Formula; Space group; Case; Theory; Remark; Result
the reaction Ni(tmeda)Cl2(g) + Si2H6(g) → NiSi(s) + tmeda(g) + SiCl2(g) + 3 H2(g); -; tmeda: tetramethylethylenediamine; ωB97M-V with measured sublimation enthalpies and rev-vdW-DF2's formation energy of the solid; this method missed its lab check; ΔH(298 K) of reaction -0.35 eV
alpha-quartz silicon dioxide; P3_221; H_i-F_i associate, charge +1, spin 1/2, about C1 symmetry, nucleus: Si with 4 O at 1.60 to 1.63 Å, 3.06 Å from the atom with the most spin; r2SCAN on HSE06 geometries; HSE06, which gave the structure, may spread the hole too far; spin-up minus spin-down electron count in the atom's Voronoi cell 0.000 electrons
Mo self-diffusion along the Σ19 (116)[1-10] symmetric tilt grain boundary in bcc Mo; -; -; DFT-PBEsol; "the same calculation in r2SCAN missed its lab check; may depend on the cell's width"; Em^SIA along [33-1] for Mo 2.72 eV
gaseous Ir(PF3)4; -; name: tetrakis(trifluorophosphine)iridium; binary-encounter-Bethe (BEB) theory on Hartree-Fock orbitals with an ωB97M-V threshold; "not checked against measurements; Hartree-Fock's electronic state may differ from DFT's"; "total electron impact ionisation cross-section at 10 eV 0.187 Å²; total electron impact ionisation cross-section at 12 eV 0.579 Å²; total electron impact ionisation cross-section at 15 eV 1.59 Å²; total electron impact ionisation cross-section at 20 eV 3.70 Å²; total electron impact ionisation cross-section at 30 eV 10.6 Å²; total electron impact ionisation cross-section at 50 eV 18.7 Å²"
gas-phase reaction SiCl2(CH3)2 → SiClCH3 + CH3Cl; -; -; CCSD(T)//PBE0-D3(BJ); not checked against measurements; ΔrH(298 K) 365.2 kJ mol⁻¹
m-phase ZrO2 (P21/c) containing yttrium at 12.5% and tungsten at 6.25% of all cations; -; 0 GPa, Zr26Y4W2O64 quasirandom supercell, single configuration; DFT-r2SCAN; -; "mean static k value at fixed strain 21.3; lowest eigenvalue of the clamped static dielectric tensor 16.9; intermediate principal static dielectric constant at constant strain 22.4; largest principal static dielectric constant at fixed strain 24.4"
T-phase (P42/nmc) ZrO2 (100) film with 10 layers of metal ions and vacuum on both sides; -; pristine surface, indexed using lattice parameters 3.6, 3.6 and 5.2 Å; one-shot HSE06 on r2SCAN+rVV10 orbitals and geometries; not checked against measurements; bulk energy difference ΔE, parent phase minus monoclinic (P21/c) phase 96.6 meV per cation
Ge(110) with H termination away from the reaction site; -; reaction NH3(g) → NH2* + H* (dissociative adsorption) at two bonded surface atoms (bare Ge and bare Ge), 1.36 nm² simulation cell; r2SCAN+rVV10; -; "interatomic distance of the newly created N-Ge bond in the reaction product 1.86 angstrom; interatomic distance of the newly created H-Ge bond in the reaction product 1.54 angstrom"
gaseous H2; -; name: hydrogen; B2GP-PLYP-D3(BJ)//ωB97X-D3(BJ); -; "IP_vert 16.29 eV; IE_ad 15.23 eV"
the gas-phase reaction Ta(NtBu)I3 → Ta(NtBu)I2 + I; -; -; a collision-limit estimate on ωB97M-V//PBE0-D3(BJ); not checked against measurements; "log10 of the upper-bound first-order rate constant (s⁻¹) in the high-pressure limit at 200 °C -16.6; log10 of the upper-bound first-order rate constant (s⁻¹) in the high-pressure limit at 300 °C -10.5; log10 of the upper-bound first-order rate constant (s⁻¹) in the high-pressure limit at 400 °C -6.3"
elemental silicon (Si); -; Vac_Si-Al_Si associate, charge -2, spin 1/2, about C2h symmetry, nucleus: Al with 6 Si at 2.70 to 2.74 Å, part of the defect, 2.73 Å from the atom with the most spin; DD-PBE0 on HSE06 geometries; the isotropic part lacks core polarization; "²⁷Al Fermi contact coupling A_iso -44.7 MHz; ²⁷Al anisotropic hyperfine constant b (A∥ = a + 2b) 0.75 MHz"
reaction RuCp2(g) + chd(g) → Ru(s) + C6H6(g) + 2 CpH(g); -; chd: 1,3-cyclohexadiene; CCSD(T) with measured sublimation enthalpies; -; ΔH(298 K) of reaction 0.27 eV